Calculated properties

At the PBEsol level, Ca2Pd (space group #140) shows a bulk resistivity at room temperature of 14 μΩ·cm.

At the HSE06 level, CdGa4P4Se (space group #160) (uniaxial strain ∥ [0001]: +0.5%) shows a theoretical direct band gap of 2.120 eV.